Simulation summary

Q: What does r²SCAN+rVV10 give for Al2 As1 B2 N3 [Imm2, orthorhombic]?
A: The hole mass (harmonic mean over directions) is 0.558 m_e.

Q: What does rVV10 give for C2H4N2S2 [P2_1/c, monoclinic] (remark: doubtful)?
A: The hole mass (harmonic mean over directions) is 2.476 m_e.

Task: estimate the mBJ result for Bi2 O7 Pb2 [Fd-3m, cubic] (remark: doubtful).
Answer: hole mass (harmonic mean over directions) 6.789 m_e

Task: estimate the rMS-RPBEl result for Ba2 Bi1 O6 P1 [Fm-3m, cubic] (remark: doubtful).
Answer: hole mass (harmonic mean over directions) 1.098 m_e

Q: What does DFT-PBEsol give for Ba2 S2 Se2 Sn1 [P2_1/m, monoclinic] (remark: doubtful)?
A: The hole mass (harmonic mean over directions) is 0.387 m_e.

Task: estimate the HLE16 result for Ca1 Pb1 S3 Zn1 [Cmcm, orthorhombic].
Answer: hole mass (harmonic mean over directions) 0.829 m_e

Task: estimate the DFT-PBEsol result for Al1 O1 [P4_12_12, tetragonal].
Answer: hole mass (harmonic mean over directions) 1.869 m_e, shear modulus (Hill average) 37.59 GPa, Young's modulus (Hill average) 100.1 GPa, elastic constant C11 112.8 GPa and elastic constant C12 85.38 GPa

Q: What does DFT-PBEsol give for Ba2 O8 Sr1 V2 [R-3m, rhombohedral]?
A: The hole mass (harmonic mean over directions) is 2.429 m_e.

Q: What does DFT-PBEsol give for RbInS2 [R-3m]?
A: The hole mass (harmonic mean over directions) is 0.657 m_e.

Task: estimate the DFT-PBEsol result for Ca1 H1 Hg1 P1 [P6_3mc, hexagonal].
Answer: hole mass (harmonic mean over directions) 0.388 m_e

Task: estimate the DFT-PBEsol result for half-Heusler TiNiGe [F-43m] (+2.4% uniaxial strain along [111]).
Answer: hole mass (harmonic mean over directions) 0.865 m_e, energy relative to the unstrained cell 6.116 meV/atom and uniaxial stress, positive in tension 5.686 GPa

Task: estimate the DFT-PBEsol result for Ca1 O3 Sb1 [R-3, rhombohedral] (remark: doubtful).
Answer: hole mass (harmonic mean over directions) 1.350 m_e

Q: What does DFT-PBEsol give for CaLiAs [P-6m2] (remark: doubtful: the gap is so narrow that the bands may be inverted)?
A: The hole mass (harmonic mean over directions) is 0.715 m_e.

Q: What does optB86b-vdW give for Ce2 O6 Zr1 [P-3m1, trigonal]?
A: The hole mass (harmonic mean over directions) is 2.147 m_e.

Q: What does DFT-PBEsol give for cubic KNbO3 (remark: doubtful)?
A: The hole mass (harmonic mean over directions) is 1.449 m_e.

Q: What does optB88-vdW give for alpha-CdP2 (+2% biaxial strain in the (100) plane)?
A: The hole mass (harmonic mean over directions) is 0.551 m_e.

Task: estimate the DFT-PBEsol result for CsTaN2O8 [C2/m] (remark: doubtful).
Answer: hole mass (harmonic mean over directions) 3.279 m_e

Task: estimate the DFT-r2SCAN result for Ge2 N8 Si3 Zr1 [Cc, monoclinic] (remark: doubtful).
Answer: hole mass (harmonic mean over directions) 1.739 m_e

Task: estimate the DFT (LDA) result for Cs1 I5 Zn2 [C2, monoclinic] (remark: doubtful).
Answer: hole mass (harmonic mean over directions) 1.081 m_e

Task: estimate the DFT (LDA) result for C3HClTe3 [P21/c] (at 2 GPa).
Answer: hole mass (harmonic mean over directions) 1.100 m_e

Q: What does DFT-r2SCAN give for Hg2 Mg3 Se5 [I-4m2, tetragonal] (+1.5% biaxial strain in the (001) plane, other dimensions held)?
A: The hole mass (harmonic mean over directions) is 0.397 m_e, the energy relative to the unstrained cell is 3.948 meV/atom and the mean in-plane stress, positive in tension is 1.519 GPa.

Q: What does PBEsol+D3(BJ) give for Ag1 Al1 Ga4 Se8 [P-42m, tetragonal]?
A: The hole mass (harmonic mean over directions) is 0.839 m_e.

Q: What does DFT (LDA) give for Cs2TaOBr5 [I4mm]?
A: The hole mass (harmonic mean over directions) is 0.861 m_e.

Task: estimate the DFT-PBEsol result for Ag1 C1 N1 O1 [R3m, rhombohedral] (on the lattice of NaNCO).
Answer: hole mass (harmonic mean over directions) 1.181 m_e

Q: What does rVV10 give for C12H12N2Te2 [P-1, triclinic] (+1.2% uniaxial strain along [001])?
A: The hole mass (harmonic mean over directions) is 1.107 m_e, the energy relative to the unstrained cell is 0.040 meV/atom and the uniaxial stress, positive in tension is 0.103 GPa.

Measurements on unstrained Cd1 P2 Si1 (chalcopyrite, I-42d) find a hole mass of 0.7 m_e.
Q: What does DFT (LDA) give for Cd1 P2 Si1 [I-42d, tetragonal] (-0.75% biaxial strain in the (001) plane)?
A: The hole mass (harmonic mean over directions) is 0.263 m_e.

Q: What does DFT-r2SCAN give for Ba1 Ga2 In2 O7 [R32, rhombohedral] (remark: doubtful)?
A: The hole mass (harmonic mean over directions) is 6.635 m_e.

Q: What does HLE16 give for Br6 Cd1 Ni2 [P-31m, trigonal] (remark: doubtful)?
A: The hole mass (harmonic mean over directions) is 2.696 m_e.

Task: estimate the LDA+U result for C8H24N6NiO4 [P-1] (remark: doubtful).
Answer: hole mass (harmonic mean over directions) 3.017 m_e

Task: estimate the rVV10 result for Al2 C6 Cl10 N2 S4 [P-1, triclinic] (at 0.5 GPa).
Answer: hole mass (harmonic mean over directions) 2.659 m_e

Task: estimate the MS2 result for Ag2 As1 In1 Se4 [I-4, tetragonal] (remark: doubtful).
Answer: hole mass (harmonic mean over directions) 0.907 m_e

Task: estimate the DFT-PBEsol result for Ba2 Ca1 O1 P2 Sr1 [Cmme, orthorhombic].
Answer: hole mass (harmonic mean over directions) 0.245 m_e and energy relative to the Immm order -7.677 meV/atom